DFT results

Pt3CdGa2 in P6/mmm, no. 191 by r2SCAN meta-GGA => calculated band gap 0.00 eV
BaCu2Sb2 in I4/mmm by r2SCAN+rVV10 => volume 23.3 Å³ per atom
MgSb2O4 in P4_2/mbc, no. 135 by r2SCAN+rVV10 => E_form -1.95 eV per atom
SrPtP in P-6m2, no. 187 by optB86b-vdW => net magnetic moment μ 0.00 μB per atom
LiInPo2 in I-42d, no. 122 by r2SCAN+rVV10 => E_form -0.53 eV per atom
CsVNF3 in R3m, no. 160 by HSE06 hybrid DFT => calculated band gap 5.44 eV
YPdIn in P-62m, no. 189 by r2SCAN meta-GGA => volume 21.8 Å³ per atom
TiBH in R-3m, no. 166, species: H2 by r2SCAN meta-GGA => H2 release energy 1.38 eV per molecule, mass loss as H2 in the first decomposition step 0.84 %
InAlSeS2 in Cmc2_1, no. 36 by r2SCAN+rVV10 => volume 23.3 Å³ per atom
PtSnO4 in P2/m, no. 10 by HSE06 hybrid DFT => calculated band gap 1.54 eV
BeSnF4 in C2221 by r2SCAN meta-GGA => density 3.80 g cm⁻³, energy above the convex hull of competing phases 21 meV per atom, cohesive energy of the solid 4.69 eV per atom
thortveitite-type Y2Si2O7 by r2SCAN meta-GGA => E_form -3.50 eV per atom